compound, system, method, remark, isotropic component of the aluminum-27 hyperfine interaction [MHz], ²⁷Al anisotropic hyperfine constant b (A∥ = a + 2b) [MHz]
sapphire (Al2O3), "complex formed by a silicon-for-aluminum substitution and a carbon-for-aluminum substitution (Si(Al)–C(Al)), charge -1, spin 1/2, about C1 symmetry, nucleus: Al with 6 O at 1.83 to 2.10 Å, 3.13 Å from the atom with the most spin", PBEsol on HSE06 geometries, the isotropic part lacks core polarization, 18.0, 1.68
w-AlN, "complex formed by a lithium-for-aluminum substitution and a beryllium-for-aluminum substitution (Li(Al)–Be(Al)), charge -1, spin 1, about C1 symmetry, nucleus: Al with 4 N at 1.87 to 1.91 Å, 4.58 Å from the atom with the most spin", DD-PBE0 on HSE06 geometries, the isotropic part lacks core polarization, -12.9, 0.49